First-principles data

| Crystal | Symmetry | System | Theory | Result |
|---|---|---|---|---|
| CoNi2Si6 | Immm | -2.4% biaxial strain in the (001) plane | GFN1-xTB (tight binding) | energy difference ΔE with respect to the unstrained lattice 7.964 meV/atom; mean biaxial stress (tension positive) -3.855 GPa |
| CaTiO2S | P4/mmm, No. 123 | - | HSE06 hybrid DFT | calculated smallest direct gap 2.298 eV |
| fluorite-type cobalt disilicide | - | +3% strain along [110], no Poisson relaxation | r2SCAN meta-GGA | calculated VBM–CBM gap 0.00 eV |
| Na2TaNbO6 | Fm-3m | - | DFT (PBE) | calculated VBM–CBM gap 2.00 eV |